Computed values

Ga dangling bond back-bonded to three N atoms near the interface of SiO2 on the polar faces of Al0.25Ga0.75N, 0.6 Å into the Al0.25Ga0.75N from interface 1, the metal face, (0001), of Al0.25Ga0.75N against SiO2, total charge 0, reaction: Ga• + HF → Ga-F + H by DFT-r2SCAN (remark: one path at one site in one model; the released atom ends up bonded, not free; an end point may not be fully relaxed; a doubtful saddle; no saddle lies above both ends; more than one step, with one saddle converged; not checked against measurements) => E_TS relative to neutral DB + HF(g) -0.63 eV
bare Ru(0001), reaction HfI4 → HfI3* + I* at a full inhibitor layer of acetylacetone (enol) (bound by Hacac → C5H7O2* + ½ H2; 2.5 per nm²), 1.57 nm² cell by r2SCAN+rVV10 (remark: not checked against measurements; from a constrained structure, not a true saddle; the inhibitors move aside, over an unknown barrier) => apparent activation energy relative to the separated reactants -2.17 eV, inhibitor-induced shift in transition-state energy (inhibited minus uninhibited surface, each at its best site) 3.41 eV
peroxide O-O bond arising from self-trapping of holes (net charge +2) in amorphous In-Ga-Zn-O with [In]:[Ga]:[Zn] = 2:1:1, on atoms up to a few Å from a valence-band-edge O atom initially bound to Zn at 1.90 Å, Ga at 1.97 Å and In at 2.05 Å by HSE06 (relaxed in HSE06) (remark: a learned potential made the glass; not checked against measurements, and a related check on crystals missed; one site in one model) => effective U of the defect -0.51 eV
a-SiO2 with a surface OH coverage of 4.1 per nm², reaction O-H* + TiBr4 → O-TiBr3* + HBr, in-plane cell area 1.45 nm² by r2SCAN+rVV10 (remark: one patch of a glass that a learned potential made; the slab has a lower form) => d_TS(H–Br) of the bond formed in the reaction 1.86 Å, d_TS(Ti–O) of the bond formed in the reaction 1.85 Å, O–H separation at the saddle point for the bond that breaks 1.09 Å, Ti–Br separation at the saddle point for the bond that breaks 3.18 Å, lower bound for the imaginary normal-mode frequency of the first-order saddle point 14 cm⁻¹, zero-point correction to the activation energy measured from the separated reactants -0.08 eV
a-In-Zn-O (cation ratio In:Zn = 5:1), random atom, defectless by HSE06 ΔSCF on r2SCAN geometries (remark: not checked against measurements; a learned potential made the glass) => average In 3d binding energy shift of 4 sites with respect to the In average in the defect-free film 0.10 eV, lowest of 4 site-resolved indium 3d binding-energy shifts, with the indium mean in the defect-free film taken as zero -0.02 eV, maximum ΔE_B(In 3d) over 4 sites, referenced to the mean for In in the defect-free film 0.32 eV, In 3d XPS BE shift variability between sites (1 SD, n = 4) 0.15 eV, average O 1s binding energy shift of 16 sites with respect to the O average in the defect-free film 0.04 eV, lowest of 16 site-resolved oxygen 1s binding-energy shifts, with the oxygen mean in the defect-free film taken as zero -0.69 eV
amorphous InGaZnO4 with an amorphous SiO2 overlayer (model #2), Zn atom (bonded to 4 O at 1.97 to 2.06 Å; 2.5 Å from the defect's centre; 2.1 Å into the amorphous InGaZnO4 from the interface) at interstitial H (charge +1; 0.1 Å into the amorphous InGaZnO4 from the interface) in a stack by DFT-HSE06 (remark: one small model of the interface) => net charge on Zn from ground-state IAO population analysis 1.53 e
Al(CH3)I2* dissociation to Al(CH3)I* + I* on the (110) face of the γ phase of TiAl, Al-terminated by rev-vdW-DF2 (remark: this method missed its lab check) => energy barrier for the surface reaction from the adsorbed initial state 0.01 eV, apparent activation energy relative to the gas-phase reactant -1.89 eV
single interstitial Mg atom in a-MgSiO3, +2 charge state, average over supercells by DFT-r2SCAN (remark: not checked against measurements; a learned potential made the glass) => energy barrier to migrate 10 Å from the most stable site 2.31 eV
amorphous Al2O3 surface at a coverage of 7.2 OH per nm², P atom (in Cl2P; bonded to 2 Cl, and to O of the surface) of reacted PCl3 (split into Cl2P (on O) and HCl (with H from the slab, with no bond to the surface)), adsorbate coverage of 0.90 per nm² by r2SCAN+rVV10 (remark: one small patch, and a learned potential made the glass; the surface is metastable, as it has a lower form; other products may be lower) => shortest P–Cl bond 2.13 Å, maximum P–Cl bond length 2.15 Å, interatomic distance of the P-O bond (adsorbate to substrate) 1.54 Å, height relative to the topmost heavy atom of the surface before adsorption 0.8 Å
polar orthorhombic (Pca21) ZrO2 with La on 6.25% of the cation sites, Ti on 3.12% of the cation sites and compensating vacancies on 1.56% of the O sites, stress-free, one quasi-random Zr29La2TiO63 cell, lowest unconstrained path found for polarization reversal in 32 formula units by HSE06 on r2SCAN+rVV10 geometries => calculated band gap E_g (at the transition state) 4.6 eV
pristine W(110), ordered monolayer of the thiol C11H22S (R-SH → RS* + ½ H2, R = undec-10-enyl), surface density 4.04 molecules per nm², 2 in each cell by rev-vdW-DF2 (remark: this kind of calculation missed its lab check; such changes were mostly too negative) => Φ_coated − Φ_uncoated -1.76 eV
bare Mo(110) vs. amorphous Si3N4, NH2 and NH densities 4.3 and 4.3 nm⁻², initial uptake of MoCl5 after the inhibitor benzaldehyde (100 Pa; a layer with a one-molecule gap in each cell wherever it stays), precursor supplied at 10 Pa by transition-state theory on rev-vdW-DF2//r2SCAN+rVV10 (no better than guessing on published processes) (remark: this method missed its lab check on sticking probabilities; first steps on ideal surfaces, not a film's selectivity; one patch of a glass that a learned potential made; the slab has a lower form; this approach missed its lab check on selectivity; uptake on Mo(110) may be too high; uptake on Si3N4 may be too high) => log10 of the Mo(110)/Si3N4 uptake rate ratio at 250 °C 0.0, log10 of the Mo(110)/Si3N4 uptake rate ratio at 400 °C 0.5
bare anatase TiO2(101), reaction Ti* + 2 BF3(g) → [2 B in Ti's place, with 2 F adsorbed]* + TiF4(g) at a top Ti atom (originally bonded to 5 O), 1.55 nm² cell by ωB97M-V//r2SCAN+rVV10 (remark: not checked against measurements) => ΔE of the conversion reaction -0.39 eV
Si-substituted Pca2₁ HfO2, 3.12% of cation sites, 0 GPa, one Hf31SiO64 quasirandom supercell, spatially uniform +P to −P switching, tetragonal pathway by DFT-PBEsol (remark: not checked against measurements) => energy barrier for polarization reversal 40.2 meV per formula unit, E_reversed − E_initial (dopants fixed in place) 0.2 meV per formula unit, switched charge density along c divided by two (P_s) 49.4 μC/cm²
amorphous InGaZnO4 (a-InGaZnO4), Zn atom (bonded to 3 O; 3.86 Å from the defect) at an O vacancy holding one H (charge -1; as H on metal; the missing O was bonded to 3 In and 1 Zn; nearest metals Zn at 1.6 Å, In at 1.9 Å, In at 2.4 Å, In at 2.4 Å and Ga at 3.5 Å) by HSE06 on r2SCAN geometries (remark: such values missed their lab check; a learned potential made the glass; metals trap two of the electrons, and in HSE06 such forms are almost never as stable as charge +1) => ⁶⁷Zn quadrupole coupling constant (C_Q) 50.0 MHz
aqueous oxidation of the Si-Si bond of SiH(OH)-Si on an edge of a ten-atom cage cut from silicon and capped with H, as on a (100) face (a cluster model of silicon) by peracetic acid, 3 more waters included explicitly, 1 mol dm⁻³ etchant, oxidation proceeds stepwise by LC-ωPBE-D3(BJ)/SMD//B3LYP-D4 (remark: this method missed its lab check; a lower path may exist) => ΔG‡ at 25 °C (maximum rise in G from the reactants or any prior minimum) 99.5 kJ/mol, log₁₀(k_TST/s⁻¹) per bond (25 °C, [etchant] = 1 M) -4.6
Si(100)-(2×1), with one NH2 and one H on each dimer, and every NH2 on the same side of the row, band of the antisymmetric N-H stretch of NH2 bonded to Si (4 modes per cell) at the reacting site before the step N-H* + HfCl4 → N-HfCl3* + HCl, 1.2 nm² cell by rev-vdW-DF2 (remark: not checked against measurements) => I_IR per cell (E ⊥ surface) 1.5 km/mol
Si0.5Ge0.5(100)-(2×1), with one H on each dimer atom, etch step (*Si)2SiH2 + H(g) → (*Si)SiH3 + *Si• (H• breaking the Si-Si back bond; once the site has reacted with 1 H2), at a site with one Si that starts bonded to H at 1.49, H at 1.49, Si at 2.35 and Si at 2.35 Å, whose 2.35 Å bond breaks, 1.22 nm² cell by r2SCAN+rVV10 (remark: one random arrangement of the alloy) => ZPE correction to ΔE_rxn (product relative to separated reactants) 0.19 eV
the gas-phase dissociative electron attachment e⁻ + AlCl2(OCH2CF3) → AlCl2⁻ + OCH2CF3 by B2GP-PLYP-D3(BJ)//ωB97X-D3(BJ) (remark: not checked against measurements) => thermochemical reaction threshold ΔE(0 K) 2.80 eV
gas-phase dissociative electron attachment e⁻ + Sn(nBu)Cl2 → Sn(nBu)Cl⁻ + Cl by ωB97M-V//ωB97X-D3(BJ) (remark: not checked against measurements) => thermochemical reaction threshold ΔE(0 K) 1.36 eV
reaction in water with reactants Si(OH)2(NH2)(OSiH3) and H3PO4 and products Si(OH)2(NH2)(OP(O)(OH)2) and SiH3(OH), undissociated species, c = 1 mol/L, pure H2O as implicit solvent only by PBE0-D3(BJ)/SMD//B3LYP-D4 (remark: checked against only a few measurements) => free-energy change ΔG from reactants to products at 25 °C -4.2 kJ/mol
amorphous In-Ga oxide (In:Ga = 1:2), O atom (bonded to 3 Ga at 1.85 to 1.96 Å), defect-free, quenched sample 1 by DFT-r2SCAN (remark: such values missed their lab check; a learned potential made the glass) => C_Q(¹⁷O) 3.98 MHz, η (EFG) 0.35
gas-phase SiOCl(OH) fragmentation yielding SiOCl and OH by CCSD(T)//ωB97X-D3(BJ) (remark: not checked against measurements) => bond dissociation energy at 0 K 5.28 eV
Ti2AlC (space group P63/mmc), Ru migration by the vacancy mechanism, on Al's site, paired with a vacancy of Al by RPBE on r2SCAN geometries (remark: the same calculation in r2SCAN missed its lab check; a lower path may be missing; diffusion in real samples may be far faster) => equilibrium-vacancy diffusion activation energy with μ_Al set to bulk Al 3.31 eV
hydroxyl-terminated wurtzite ZnO(0001) with bridging OH at a surface density of 5.6 nm⁻², reacted HF (split into F (on Zn) and H (on O)), adsorbate coverage of 0.92 per nm² by r2SCAN on r2SCAN+rVV10 geometries (remark: the slab has an unscreened polarization field; other products may be lower) => ΔE_vac (adsorbate-covered minus adsorbate-free surface) 1.24 eV
one Mo atom on free-standing monolayer 1H-MoS2 with a vacancy of one Mo and three of its S neighbours (cut from the upper face), adsorption geometry, approach from the underside by r2SCAN+rVV10 => Bader charge of Mo 0.85 e, atomic moment of molybdenum by Hirshfeld analysis 0.34 Bohr magnetons, total spin moment of the cell 0 Bohr magnetons, shortest Mo-S distance 2.33 Å, smallest Mo···Mo distance 2.96 Å
cubic elemental rhodium (Rh) (space group Fm-3m) by RPBE on rescaled r2SCAN geometries (remark: not checked against measurements) => bulk ballistic conductance per unit area along [1-10] at room temperature 2.26 ×10¹⁵ S/m²
In-Ga-Zn oxide (amorphous, 1:4:1 metal atomic ratio), Ga atom (bonded to 4 O; 2.46 Å from the defect) at interstitial H (charge -1; as a hydroxyl; nearest metals Ga at 2.4 Å, Ga at 2.4 Å, Ga at 2.5 Å, In at 2.7 Å and In at 2.9 Å) by LAK on r2SCAN geometries (remark: such values missed their lab check; a learned potential made the glass; metals trap two of the electrons, and in HSE06 such forms are almost never as stable as charge +1; includes a lasting rearrangement of the glass; the sign means little, as η is near 1) => NQCC C_Q for Ga-71 14.7 MHz
hexagonal hafnium diboride (HfB2) (space group P6/mmm), vacancy-mediated Ru diffusion, substitutional on the Hf site, paired with V_Hf by PBEsol on r2SCAN geometries (remark: not checked against measurements; may not be converged with the cell's size) => binding energy of the solute–vacancy pair (positive values mean binding) 0.65 eV
the reaction Ti(Cp)* → Ti(cyclo[CCHCHCHCH])* + H* on N/Ti-terminated TiN(100) by harmonic transition-state theory on r2SCAN+rVV10//rev-vdW-DF2 (remark: the same calculation in rev-vdW-DF2 missed its lab check on barriers) => log₁₀ of the forward rate constant k_f (s⁻¹) at 200 °C -1.7, log₁₀ of the forward rate constant k_f (s⁻¹) at 300 °C 0.7, log₁₀ of the forward rate constant k_f (s⁻¹) at 400 °C 2.4, 300 °C reverse rate constant per site at unit coverages, log10(k/s⁻¹) 6.4
Hf-alloyed SrTiO3 perovskite with 1 Hf on the Ti sublattice per 4 formula units, P1 film in (001) orientation, strained 0% along both in-plane directions by r2SCAN+rVV10 (remark: not checked against measurements; for one orientation of the dopants) => strain energy E_strain relative to the zero-stress cell 2.4 meV per formula unit, mean biaxial stress (negative if compressive) 1.1 GPa
zinc-blende GaAs (space group F-43m), O on As's site next to O on As's site, charge +2, atom: O with 3 Ga at 1.98 to 2.03 Å, part of the defect by DFT-r2SCAN => QTAIM atomic charge of O in the ground state -1.17 e